Computed values

According to LAK, SnGeO2 (space group P4/nmm) has an average electron effective mass of 0.29 m_e.